First-principles data

Calculations on the (411) face of Ir5Ru4 (space group No. 139) with DFT-r2SCAN yield a surface energy of 3.03 J/m2.